With r2SCAN, we obtain for an In_Ge center in AgMgBaGe2 (I-4m2) (1 of 18 replaced) a substitution energy of 0.31 eV. With r2SCAN, we obtain for the (001) surface of Li3Ba2NbN4 (C2/c) (9.6 Å film) an electron affinity (EA) of 1.08 eV. Calculations on Zn4AuZr (P6/mmm) with v2-sregTM yield a N(E) within ~0.4 eV of E_F of 0.400 states/eV per atom. Calculations on a (100) film of MgCaBa6 (~10 Å slab cut parallel to {110} of the tetragonal parent structure, with Eu occupying the outermost Ca sites) with r2SCAN (remark: doubtful: the cell isn't fully relaxed) yield a net magnetization of 0.68 Bohr magnetons per atom. Calculations on Ga6AgBa (P4/mmm) with LDA (remark: doubtful: the average over energy may be far from the value at the Fermi level itself, and can even change the other way) yield a N(E) within ~0.4 eV of E_F of 0.307 states/eV per atom. Calculations on a Va_S⁰ center (site 1 of 7) in ReMo3S7Te (Pm) (24 atoms/cell) with HSE06+D3(BJ) yield a net spin magnetization integrated over the cell of 0.000 Bohr magnetons and a maximum atom-resolved spin moment of 0.731 Bohr magnetons. Calculations on In2Mg6Sr (P4/mmm) with WC yield a N(E) within ~0.4 eV of E_F of 0.417 states/eV per atom. Calculations on the (100) surface of V3Mo8 (C2/m) (4.7 Å film) with r2SCAN yield a N(E) within ~0.2 eV of E_F of 0.957 states/eV per atom. Calculations on a (110) film of PtIrGe4 (thickness ≈ 8 Å, Ru substituted for the outermost Ir) with PBEsol yield a N(E) within ~0.2 eV of E_F of 0.520 states/eV per atom. Calculations on As substituting for Se in Ga2SeTe2 (Cc) (1 in 6) with LDA (remark: doubtful: it includes the strain energy of another functional's geometry) yield a substitution energy of 1.53 eV. With optPBE-vdW, we obtain for a neutral Sc vacancy (next to 4 Ag and 9 Sc) in Sc4RuAg (P4/mmm) (24-atom cell) a N(E) within ~0.4 eV of E_F of 1.057 states/eV per atom. With r2SCAN, we obtain for a Cd_Sn center in Sn4CuNi (P4/mmm) (1 of 16 replaced) a cell parameter a of 4.453 Å, a unit-cell parameter c of 6.321 Å, a mean distance between the dopant and its 10 nearest neighbours of 2.966 Å and a ΔV/V (per-atom volumes) of -0.799 %. With HSE06, we obtain for a Ni_Mn⁰ center in Ni8PtCoMn2 (P2/m) (24 atoms/cell) a N(E) within ~0.4 eV of E_F of 0.269 states/eV per atom, a near-E_F spin polarization of -16.39 %, a net spin magnetization integrated over the cell of 29.84 Bohr magnetons and a maximum atom-resolved spin moment of 3.865 Bohr magnetons. Calculations on the (100) Sn3AuNi surface (P21/c) (13.1 Å thick film) with r2SCAN yield an average nearest-neighbor distance of 2.641 Å, a film thickness (nucleus to nucleus) of 11.50 Å and a min. internuclear distance of 2.535 Å. With PBEsol, we obtain for a neutral Ni-on-Si antisite in Ca3Ni4Si4 (I-43m) (33-atom cell) (remark: doubtful: the average over energy may be far from the value at the Fermi level itself, and can even change the other way) a N(E) within ~0.4 eV of E_F of 0.598 states/eV per atom. With BEEF-vdW, we obtain for the (100) TlFe2S2 surface (I4/mmm) (7.3 Å thick film) a computed band-gap energy of 0.00 eV. With r2SCAN, we obtain for AlMn4C2As (P-6m2) (remark: doubtful) a lowest Γ-point phonon frequency excluding acoustic modes (imaginary reported as negative) of 95.03 1/cm. With rVV10, we obtain for a sheet of ordered Sn0.5Ge0.5Se (P21/c) (1 ML) (remark: doubtful: it relaxed to a cell whose proportions differ from the given one's by over 8%) an ionization potential (IP) of 4.66 eV. Calculations on a Ga_Zn center (4-fold site) in ordered inverse spinel TiZn2O4 (1 of 8 replaced) with LDA yield a computed widest band gap in the vicinity of the Fermi level of 2.014 eV and a computed E_gap (HOMO-LUMO) of 0.000 eV. As measured, undoped TiZn2O4 (cubic inverse spinel, Fd-3m) has an optical gap of 3.44 eV (direct Tauc plot, phase assigned within multiphase powder, diffuse reflectance Tauc plot). Calculations on the (110) surface of AgInBi (F-43m) (12.0 Å film) with HSE06 (remark: doubtful) yield a N(E) within ~0.2 eV of E_F of 0.465 states/eV per atom. Calculations on Nb6WRh (Pm-3) with r²SCAN+rVV10 yield a N(E) within ~0.4 eV of E_F of 0.934 states/eV per atom. With vdW-DF3-opt2, we obtain for the (11-20) CoLiRb2Cl6 surface (P-3m1) (6.8 Å thick film) an ionization potential (IP) of 5.96 eV. Calculations on a Bi_Sb center in IrHf6Sb2 (P31m) (1 of 6 replaced) with r²SCAN+SOC (remark: doubtful: it includes the strain energy of another functional's geometry) yield a substitution energy of 1.17 eV. With PET-OMat-S (machine-learned potential), we obtain for GeSiC (I-4m2) an enthalpy of formation of 0.33 eV atom⁻¹. Calculations on the (100) ordered CdSe0.6Te0.4 surface (I-4m2) (8.8 Å thick film) with r2SCAN yield an ionization potential (IP) of 5.68 eV. Calculations on an Ag_Ni center (site 3 of 3) in Ni4IrCa2Sb3 (C222) (1 of 12 replaced) with SCAN+rVV10 (remark: doubtful: it includes the strain energy of another functional's geometry) yield a substitution energy of 0.83 eV. Calculations on a Mg_Ni center in B20 NiSi (P213) (1 of 16 replaced) with PBEsol yield a N(E) within ~0.4 eV of E_F of 0.402 states/eV per atom. With r2SCAN, we obtain for a Va_Ti⁰ center (site 3 of 3) in NbTi3Cr2N6 (P3m1) (48 atoms/cell) an average nearest-neighbor outward relaxation at the defect site of 0.079 Å and a displacement d_max of the most displaced host atom of 0.107 Å. With r2SCAN, we obtain for the (100) surface of IrCu (P4/nmm) (10.8 Å film) an average nearest-neighbor distance of 2.508 Å, a film thickness (nucleus to nucleus) of 9.214 Å and a min. internuclear distance of 2.420 Å. With r2SCAN, we obtain for the (10-10) AuMgBa surface (P-62m) (21.0 Å thick film) a N(E) within ~0.2 eV of E_F of 0.713 states/eV per atom. Calculations on a Va_P⁰ center in Y2PTe (R-3m) (28-atom supercell, referenced to the pure elements) with r2SCAN yield a formation enthalpy of 4.63 eV. Calculations on AuK5P2 (R-3m) with PBEsol yield an elastic stiffness c33 of 56.20 GPa, an elastic stiffness c44 of 4.85 GPa, a ν_H of 0.318, a longitudinal acoustic velocity (polycrystalline average) of 3.253 km/s, a speed of sound (shear waves, polycrystal) of 1.681 km/s and a Debye temperature from elastic constants of 181.7 K.